Calculated properties

Task: estimate the DFT (r2SCAN) result for an extra Br atom in amorphous Ru50Ta50 (in one cell, at the highest saddle of the easiest endless path, with nearby atoms Ru 2.33, Ta 2.39, Ta 2.50, Ru 2.61, Ru 2.71, Ta 2.74, Ta 2.77, Ta 2.85 Å away) (remark: a learned potential made the glass).
Answer: QTAIM charge on Br -0.83 e, approx. partial volume V_Br 19.2 Å3 and largest displacement magnitude among host atoms (on Ru) 0.69 Å

Q: What does LAK on r2SCAN geometries give for a hydroxyl's H at interstitial H (charge -1; with two electrons trapped on metals) in amorphous Ga-Zn oxide (Ga:Zn = 1:2) (remark: such values missed their lab check, which had only other elements; a learned potential made the glass; some sites may ionize in a larger cell; some sites aren't minima in HSE06; most sites include a lasting rearrangement of the glass; most sites are probably less stable than at charge +1)?
A: The arithmetic mean of the ²H C_Q magnitudes at the 10 sites where the O carrying the H is bound to 1 Ga and 2 Zn is 0.216 MHz, the mean magnitude of the nuclear quadrupole coupling constant C_Q of ²H over the 6 sites whose O is bonded to 2 Zn is 0.272 MHz and the mean magnitude of the nuclear quadrupole coupling constant C_Q of ²H over the 8 sites whose O is bonded to 3 Zn is 0.238 MHz.

Q: What does r2SCAN on HSE06 geometries give for the Al-Ti pair (Al_Si–Ti_Si) in beta-Si3N4 (P6_3/m) (charge 0, spin 1/2, about C1 symmetry, nucleus: Si with 4 N at 1.72 to 1.77 Å, 1.77 Å from the atom with the most spin, the higher in isotropic coupling's size of 2 such)?
A: The local spin population from Voronoi analysis is -0.002 electrons.

Task: estimate the CCSD(T)//ωB97X-D3(BJ) result for the gas-phase dissociation SbCl3(OMe2) → SbCl3 + Me2O (remark: not checked against measurements).
Answer: bond dissociation energy at 0 K 0.39 eV

Task: estimate the rev-vdW-DF2 result for the elementary step SiH3CH3* → SiH2CH3* + H* on the Si-terminated (110) surface of Mo3Si at a preadsorbed Si coverage of 17.7 nm⁻² (slab area 1.35 × 10⁻¹⁴ cm² per cell) (remark: this method missed its lab check on clean surfaces' barriers; the surface itself rearranges; the layer rearranges into a lower form than its reference; the search may have missed a lower arrangement of the layer).
Answer: Ea of the reverse step, with the products adsorbed apart as the reference 1.29 eV

Task: estimate the DD-r2SCAN result for the S-Li pair (S_O–Li_i) in quartz (SiO2) (P3_221) (total magnetic moment 1 μB for q = 0 and 0 μB for q = -1) (remark: one charge is never the lowest (negative U)).
Answer: generalized coordinate change ΔQ, charge states 0/-1 5.08 amu^½ Å and maximum atomic displacement between charge states 0 and -1 0.41 Å

Q: What does rev-vdW-DF2 give for CHC(O)CO adsorbed on Ir(100)?
A: The smallest bond length between C of the adsorbate and Ir of the surface is 1.99 Å, the smallest bond length between O of the adsorbate and Ir of the surface is 2.08 Å, the intra-adsorbate C–H bond length is 1.10 Å, the length of the longest C-C bond within the adsorbed species is 1.54 Å and the maximum C-O bond length within the adsorbate is 1.30 Å.

Q: What does binary-encounter-Bethe (BEB) theory on G0W0 levels//ωB97X-D3(BJ) give for gaseous OsI2 (name: osmium diiodide) (remark: not checked against measurements)?
A: The peak value of the total electron ionisation cross-section Q_ion is 17.1 Å² and the incident electron energy at maximum ionization cross section is 56 eV.

Task: estimate the RPBE ΔSCF on r2SCAN+rVV10 geometries result for a C atom (in C8H21N2Si; bonded to 3 H and C; one of 6 alike) of reacted SiH2(NHtBu)2 (split into C8H21N2Si (on O) and H (on Mo)) on Mo(110)-(2×1)-O (θ = 1/2, 3-fold hollow sites) (0.55 nm⁻² coverage) (remark: not checked against measurements; other products may be lower).
Answer: core-level C 1s binding-energy shift (relative to C bonded to 3 H and C in gaseous SiH2(NHtBu)2, after adding the adsorbate-free surface's work function) -0.51 eV

Q: What does r2SCAN+rVV10//rev-vdW-DF2 give for the reaction 7 [Al(CH3)2Cl]2(g) + ZrI4(g) → ZrAl3(s) + 4 Al(CH3)2I(g) + 7 Al(CH3)Cl2(g) + 13 CH3(g) (remark: this method missed its lab check, putting depositions too far uphill)?
A: The ΔEel for the reaction is 31.24 eV, the free energy change of the reaction at 200 °C, 1 bar of each gas is 17.74 eV, the free energy change of the reaction at 300 °C, 1 bar of each gas is 15.28 eV and the free energy change of the reaction at 400 °C, 1 bar of each gas is 12.84 eV.

Q: What does rev-vdW-DF2 give for the band of the Ge-Si stretch of SiH3 bonded to Ge (one mode per cell) at the reacting site after the step SiH4(g) → SiH3* + H* (at the two atoms of one dimer (bare Ge and bare Ge)) on otherwise Cl-covered Ge(001)-2×1 (2.6 nm² cell) (remark: the product may have lower forms)?
A: The average length of the stretching bonds is 2.415 Å.

Q: What does r2SCAN ΔSCF on r2SCAN+rVV10 geometries give for a Si atom (bonded to 3 C and Cl) of intact adsorbed SiMe3Cl on Cu(100) (clean surface) (0.99 nm⁻² coverage) (remark: not checked against measurements; the hole is probably overscreened in this small cell)?
A: The Si 2p3/2 CLS (reference: Si bonded to 3 C and Cl in gaseous SiMe3Cl, adsorbate-free surface WF added) is -0.69 eV and the final-state (screening) part of the Si 2p3/2 shift (relative to Si bonded to 3 C and Cl in gaseous SiMe3Cl, after adding the adsorbate-free surface's work function) is -1.76 eV.

Q: What does DFT (r2SCAN) give for Zn at the Σ3 (112)[1-10] symmetric tilt grain boundary (coherent twin) in bcc W (occupying W lattice sites, 2.71 solutes per nm²)?
A: The shortest Zn–W interatomic distance is 2.70 Å, the QTAIM (Bader) atomic charge of the Zn solute is -0.07 e and the dilation normal to the GB plane relative to the clean GB is -0.04 Å.

Task: estimate the DFT (r2SCAN) result for an excess Sr atom in non-crystalline Si2N2O (averaged over the lowest-energy site in each cell) (remark: not checked against measurements; a learned potential made the glass; the guest binds to a flaw of the glass in some cells).
Answer: (2+/0) transition level above the valence band 1.70 eV

Task: estimate the binary-encounter-Bethe (BEB) theory on G0W0 levels//ωB97X-D3(BJ) result for gaseous Pd(O2CH) (name: (formato)palladium) (remark: not checked against measurements).
Answer: total ionization cross section at an incident electron energy of 70 eV 11.9 Å², total ionization cross section at an incident electron energy of 100 eV 12.0 Å², total ionization cross section at an incident electron energy of 200 eV 10.1 Å², total ionization cross section at an incident electron energy of 500 eV 6.32 Å² and total ionization cross section at an incident electron energy of 1000 eV 3.92 Å²

Q: What does RPBE on r2SCAN geometries give for Bi migration by the vacancy mechanism in NbC (Fm-3m) (on C's site, paired with a vacancy of C) (remark: the same calculation in r2SCAN missed its lab check; the ideal crystal is unstable in this method)?
A: The diffusion activation energy at constant vacancy concentration is 3.12 eV.

Task: estimate the HSE06 on r2SCAN+rVV10 geometries result for m-HfO2 (space group P21/c) with uncompensated oxygen vacancies at 1.56% of oxygen sites (Hf32O63 supercell in its lowest-energy orientation, clamped to the 0% biaxially strained (001) plane of the polar phase) (remark: not checked against measurements).
Answer: ΔE relative to the polar Pca2_1 film -53.0 meV per formula unit

Task: estimate the collision-limit rate theory on r2SCAN-D4//ωB97X-D3(BJ) result for gas-phase ligand exchange between TiHCl3 and BH3 to form TiH2Cl2 and BH2Cl (remark: not checked against measurements; no saddle was found, and the real rate may be far lower; the pair may be trapped as a complex).
Answer: log10 of an upper bound on the high-pressure-limit rate coefficient in cm³ molecule⁻¹ s⁻¹ at 100 °C -23.1, log10 of an upper bound on the high-pressure-limit rate coefficient in cm³ molecule⁻¹ s⁻¹ at 200 °C -19.9, log10 of an upper bound on the high-pressure-limit rate coefficient in cm³ molecule⁻¹ s⁻¹ at 300 °C -17.9 and log10 of an upper bound on the high-pressure-limit rate coefficient in cm³ molecule⁻¹ s⁻¹ at 400 °C -16.4

Task: estimate the PBE0-D3(BJ)/SMD//B3LYP-D4 with 12 explicit outer waters result for the addition of C6H5NO2 to [WO3(OH)]⁻ in water to give [WO2(C6H4NO2)(OH)2]⁻ (ligand, in any protonation state: picolinate) (remark: not checked against measurements, and ωB97M-V/SMD's mean absolute error on binding constants is 2.5 log units).
Answer: decimal logarithm of the equilibrium constant K at 25 °C 1.0

Q: What does LAK on r2SCAN geometries give for a Ga atom (with a share of the trapped electrons; neighbours O at 1.87, 1.90 and 1.94 Å; nearest metal Ga at 2.51 Å; 1.76 Å from the defect) at an O vacancy (charge 0; the missing O was bonded to 2 Ga and 1 Zn; nearest metals Ga at 1.6 Å, Ga at 1.8 Å, Zn at 2.5 Å, Zn at 3.0 Å and Zn at 3.4 Å) in amorphous Ga-Zn oxide (Ga:Zn = 1:5) (remark: such values missed their lab check; a learned potential made the glass)?
A: The ⁷¹Ga quadrupole coupling constant (C_Q) is -14.7 MHz and the quadrupolar asymmetry is 0.26.

Task: estimate the TASK on r2SCAN geometries result for SiC (polytype 3C, space group F-43m, dopant Mn, C-site dopant occupancy 3.12%, concentration 1.5×10²¹ cm⁻³) (q = 0 dopants in a periodic supercell, undoped-host r2SCAN lattice parameters, site symmetry Cs, scalar-relativistic) (remark: not checked against measurements; another form is close in energy, and other methods may prefer it).
Answer: theoretical band-centre energy of the second-lowest majority-spin gap-state band, referenced to the VBM 1.03 eV, theoretical bottom of the second majority-spin impurity band from the bottom of the gap, above the valence-band edge 0.97 eV, theoretical top of the second-lowest in-gap impurity band (majority spin) vs. VBM 1.12 eV, fractional occupancy of the second-lowest impurity band in the band gap, majority spin 100 %, Mn-projected weight of the second-lowest majority-spin impurity band within the bandgap 73 % and share of the second-lowest majority-spin intragap impurity band carried by the host atoms adjacent to the Mn dopant 4 %

Task: estimate the r2SCAN+rVV10 result for a polar Pca2_1 Hf0.5Zr0.5O2(001) slab between the O faces of two RuO2(100) electrodes shorted together (6 cation planes thick, ordered alloy, rutile RuO2 strained to fit the film, abrupt single-domain model, polarization counted from cubic fluorite, polarity named as it started, at the interface that the polarization points toward) (remark: not checked against measurements; the film distorted out of its phase; the film reconstructed here).
Answer: areal density of contacts between oxygen in the film and ruthenium in the electrode 7.6 per nm², minimum distance between O in the film and Ru in the electrode 1.82 Å, mean separation of film O and electrode Ru atoms in contact across the interface 1.98 Å, areal density of contacts between hafnium in the film and oxygen in the electrode 5.0 per nm², minimum distance between Hf in the film and O in the electrode 2.04 Å and mean separation of film Hf and electrode O atoms in contact across the interface 2.15 Å

Q: What does DFT (r2SCAN) give for V_O defect in the interface region of GeO2 on Ge(111) (d = 3.0 Å into a-GeO2 from interface 1, 2 Ge nearest neighbors, EF − EV(Ge) = 0, O2-molecule chemical potential) (remark: one site in one model; not converged with the cell's size; not checked against measurements)?
A: The E_form(q = +2) is 5.27 eV.

Q: What does DFT (PBEsol) give for the Σ5 (110)/(7-10)[001] asymmetric tilt grain boundary in bcc Fe (remark: the same calculation in r2SCAN missed its lab check; the boundary has opposed moments)?
A: The interfacial energy of the grain boundary is 2.032 J m-2.

Task: estimate the HSE06 on r2SCAN+rVV10 geometries result for t-phase HfO2 (space group P42/nmc) with 6.25 cation% Al and 6.25 cation% Nb (epitaxially strained to the (001) plane of the polar phase at -2% biaxial strain, in its own lowest-energy orientation, single Hf28Al2Nb2O64 SQS) (remark: the same calculation in r2SCAN+rVV10 missed its lab check; the tetragonal cell is distorted, and is tetragonal only on average).
Answer: ΔE relative to the polar Pca2_1 film 11.1 meV per formula unit

Q: What does r2SCAN+rVV10 give for Eu-substituted m-phase ZrO2 (P21/c) with a Eu cation fraction of 6.25% and a compensating O-vacancy fraction of 1.56% (cell and ions relaxed to zero stress, single Zr30Eu2O63 SQS cell) (remark: not checked against measurements)?
A: The total energy difference with respect to the polar Pca2_1 polymorph is -20.3 meV per formula unit.

Task: estimate the LAK on r2SCAN geometries result for an O atom (bonded to 4 In; 3.07 Å from the defect) at an O vacancy holding one H (charge -1; as H on metal; the missing O was bonded to 4 In; nearest metals In at 1.7 Å, In at 2.4 Å, In at 2.4 Å, In at 2.8 Å and Zn at 3.4 Å) in amorphous In-Zn-O with In:Zn = 5:1 (remark: such values missed their lab check; a learned potential made the glass; metals trap two of the electrons, and in HSE06 such forms are almost never as stable as charge +1).
Answer: NQCC C_Q for ¹⁷O 2.78 MHz

Q: What does optB88-vdW//rev-vdW-DF2 give for AlH(CH3) on Al/Ni-terminated NiAl(110) with 3.2 preadsorbed PF3 per nm² (slab area 0.94 × 10⁻¹⁴ cm² per cell) (remark: the same calculation in rev-vdW-DF2 missed its lab check on clean surfaces)?
A: The formation energy with respect to solid Al and gas-phase CH4 is -0.76 eV and the adsorption energy difference from the bare surface (positive if weaker) is -0.22 eV.

Task: estimate the ωB97M-V//r2SCAN+rVV10 result for the ligand transfer F* + HCOOH → HCOO* + HF, which hands HCOO to a top Zr atom (originally bonded to 5 F and 3 O) on F-covered monoclinic ZrO2(-111), 18.0 F atoms/nm² (periodic surface cell, 1.33 nm² in area) (remark: not checked against measurements; the starting site has a lower form; the surface is metastable, as it has a lower form).
Answer: E_ads before reaction (negative = bound) -1.24 eV, reaction energy before product desorption, relative to the separated reactants -0.38 eV and reaction energy from the separated reactants to the separated products, in the surface's lowest form found -0.49 eV

Task: estimate the hybrid DFT (HSE06) result for Mg on In's site next to Si on In's site in bixbyite In2O3 (Ia-3) (charge +1, spin 1/2, on the In site with 6 O at a mean 2.18 Å and the In site with 6 O at a mean 2.19 Å, about C1 symmetry, nucleus: O with 1 Si at 1.68 Å and 1 In at 2.34 Å, 2.62 Å from the atom with the most spin) (remark: a lower, rearranged state exists).
Answer: isotropic part of the ¹⁷O hyperfine tensor -6.30 MHz, electron–nuclear dipolar coupling constant T for ¹⁷O (A∥ = A_iso + 2T) -11.2 MHz, ¹⁷O CQ -4.18 MHz, η_EFG 0.51, local spin population from Voronoi analysis 0.061 electrons and s-orbital spin population in the atom's PAW sphere 0.001 electrons

Q: What does PBEsol+SOC + Landauer transport give for the Si-rich antiphase boundary on (0 0 1) with displacement vector 1/3[0 0 1] in C11b WSi2 (remark: the same calculation in r2SCAN missed its lab check on pure metals' clean boundaries; sensitive to the cell, as the crystal has few channels; may not be converged)?
A: The areal resistance is 2.46 fΩ m², the average probability of electron reflection is 26.5 % and the area-normalised Landauer conductance, G/A is 0.1080 ×10¹⁵ S/m².

Task: estimate the r2SCAN+rVV10 result for the etch step (*Si)(*SiH)2Si• + PF5(g) → (*Si)(*SiH)2SiF + PF4(g) (the dangling bond taking F from PF5) on (110) surface of silicon with every outermost atom terminated by a single hydrogen atom (simulation box with 1.25 nm² in-plane area) (remark: not checked against measurements).
Answer: adsorption energy E_ads before reaction (negative = exothermic) -0.20 eV, ΣE(isolated products) − ΣE(isolated reactants) -0.23 eV, energy of the adsorbed products relative to the separated reactants -0.51 eV and energy required to desorb the volatile reaction product 0.29 eV